[MACE-MPA-0 (machine-learned potential)] SnSi2Ge3 (P3m1, trigonal), neutral Si-on-Ge antisite (next to 1 Si and 3 Sn), 24-atom cell, from the pure elements: defect formation energy = 0.05 eV
[DFT-LDA] Al3As2Sb (I-4m2, tetragonal), neutral As-on-Sb antisite, 30-atom cell, from the pure elements (remark: doubtful: it includes the strain energy of another functional's geometry): defect formation energy = -0.56 eV
[DFT-LDA] Mo2S3Se (P3m1, trigonal), neutral S vacancy (site 3 of 3), 24-atom cell, from the pure elements (remark: doubtful: it includes the strain energy of another functional's geometry): defect formation energy = 3.50 eV
[GGA-PBEsol] SiO2 (Pna2_1, orthorhombic), neutral O vacancy (site 2 of 2), 24-atom cell, Si-rich (remark: doubtful: it includes the strain energy of another functional's geometry): defect formation energy = 0.98 eV
[PET-MAD-S 1.6 (machine-learned potential)] LiPtIn2 (Fm-3m, cubic), neutral Li vacancy, 32-atom cell, from the pure elements: defect formation energy = 0.33 eV
[LAK] Sr2NbTiO6 (P4/mmm, tetragonal), neutral O vacancy (next to 2 Ti), 30-atom cell, from the pure elements (remark: doubtful: it includes the strain energy of another functional's geometry): defect formation energy = 6.51 eV
[r2SCAN+D3(BJ)-ATM] LaSc2S4I (P4/mmm, tetragonal), neutral S vacancy, 32-atom cell, from the pure elements (remark: doubtful: it includes the strain energy of another functional's geometry): defect formation energy = 3.61 eV
[PET-OMat-S (machine-learned potential)] InScZnO4 (R3m), neutral In-on-Zn antisite, 49-atom cell, from the pure elements: defect formation energy = 0.02 eV
[r2SCAN+D3(BJ)] GaAl4P5 (Cm), neutral Ga-on-Al antisite (site 3 of 4), 30-atom cell, from the pure elements (remark: doubtful: it includes the strain energy of another functional's geometry): defect formation energy = 0.48 eV
[PET-OMat-S (machine-learned potential)] YGa2N3 (P3m1, trigonal), neutral N self-interstitial, 24-atom cell, from the pure elements: defect formation energy = 1.99 eV
[r²SCAN] In2GeSiO7 (Cm, monoclinic), neutral O vacancy (site 2 of 5), 33-atom cell, from the pure elements: defect formation energy = 3.65 eV
[GGA-PBEsol] Ta6O (C2/m, monoclinic), neutral N interstitial, 28-atom cell, Ta-rich: defect formation energy = -2.33 eV
[PW91] Cu6SeS5 (P3m1), neutral Cu vacancy (site 6 of 6), 36-atom cell, from the pure elements (remark: doubtful: it includes the strain energy of another functional's geometry): defect formation energy = 0.85 eV
[GGA-PBE] LaSbTe (P4/nmm, tetragonal), neutral La vacancy, 24-atom cell, from the pure elements: defect formation energy = 5.88 eV
[GGA-PBE] HfZrTiGeO8 (I-4, tetragonal), neutral O self-interstitial, 24-atom cell, from the pure elements (remark: doubtful: it includes the strain energy of another functional's geometry): defect formation energy = 2.52 eV
[rev-vdW-DF2] ZrTa5C6 (P-3m1, trigonal), neutral Ta vacancy (site 1 of 3), 36-atom cell, from the pure elements (remark: doubtful: it includes the strain energy of another functional's geometry): defect formation energy = 4.54 eV